Simulation summary

Within r2SCAN+rVV10, tetragonal BaRuInP (barium ruthenium indium phosphide) (space group P4/nmm) is found to have a width of hyperbolic range of 0.28 eV and a mean interband ε2 from 800 to 2500 nm of 23. Within r2SCAN, Ca3Ir2Zn3 (space group Cmcm) is found to have a width of hyperbolic range of 0.00 eV and a mean interband ε2 from 800 to 2500 nm of 33. Within r2SCAN, tetragonal La-Au-Ga compound La5AuGa4 (space group P4/mmm) is found to have a width of hyperbolic range of 0.00 eV and a mean interband ε2 from 800 to 2500 nm of 43. Within r2SCAN, rhombohedral Ag-Zn-Ga compound AgZn2Ga (space group R3m) is found to have a width of hyperbolic range of 0.00 eV and a mean interband ε2 from 800 to 2500 nm of 59.